Calculated properties

Formula, Space group, System, Theory, Remark, Formation energy [eV]
Mg7Al, I4/mmm, "neutral Mg vacancy (next to 12 Mg), 40-atom cell, Al-rich", vdW-DF-cx, doubtful: it includes the strain energy of another functional's geometry, 0.77
tetragonal Y₂Au₂In, P4/mbm, "neutral vacancy on the gold sublattice, 30-atom cell, from the pure elements", r2SCAN+SOC, -, 1.82
orthorhombic Ga₂TaSbO₈, Cmmm, "neutral vacancy on the oxygen sublattice (next to 2 Ga and 1 Ta), 24-atom cell, from the pure elements", DFT-r2SCAN, -, 5.78
cubic Si₈C₇Ge, F4̄3m, "neutral vacancy on the carbon sublattice (site 2 of 2), 64-atom cell, from the pure elements", DFT-PBEsol, -, 4.41
orthorhombic Mg₄LaZn, Pmma, "neutral magnesium antisite on the zinc site, 24-atom cell, from the pure elements", DFT-r2SCAN, -, 0.85
HfAgZn, I4mm, "neutral H interstitial, 27-atom cell, from the pure elements", DFT-PBEsol, -, -0.41
rhombohedral CsAlC₂O₆, R3̄, "neutral interstitial aluminum, 40-atom cell, from the pure elements", DFT-r2SCAN, -, 2.79
La2CuZn4Al3, P-4m2, "neutral Cu-on-Al antisite (5-fold site), 30-atom cell, from the pure elements", MACE-MPA-0 (machine-learned potential), -, 0.52
tetragonal Sr₂As, I4/mmm, "neutral interstitial arsenic, 30-atom cell, As-rich", PET-OMat-S (machine-learned potential), -, -0.91
orthorhombic W₂VReS₈, Pmm2, "neutral vacancy on the tungsten sublattice (site 2 of 2), 24-atom cell, from the pure elements", rVV10, -, 5.61
rhombohedral Pb₄SSeTe₂, R3̄m, "neutral vacancy on the lead sublattice (next to 3 Se and 3 Te), 32-atom cell, from the pure elements", DFT-HSE06, doubtful: it includes the strain energy of another functional's geometry, 2.64
trigonal Mg₇Zn, P3m1, "neutral magnesium antisite on the zinc site, 72-atom cell, Mg-rich", LAK, doubtful: it includes the strain energy of another functional's geometry, 0.00
tetragonal NbMo₅Ir₂, P4̄m2, "neutral vacancy on the niobium sublattice, 32-atom cell, from the pure elements", DFT-r2SCAN, -, 2.87
tetragonal SrCaRu₂Ge₂, P4mm, "neutral interstitial ruthenium, 24-atom cell, from the pure elements", N12, -, 2.46
orthorhombic MgZn₃O₄, Cmmm, "neutral zinc antisite on the magnesium site, 32-atom cell, from the pure elements", optB86b-vdW, doubtful: it includes the strain energy of another functional's geometry, 3.03
monoclinic CuCrGeS₄, C2/m, "neutral germanium antisite on the sulfur site (next to 1 Cr, 1 Cu and 2 Ge), 28-atom cell, from the pure elements", SCAN+rVV10, doubtful: it includes the strain energy of another functional's geometry, 2.62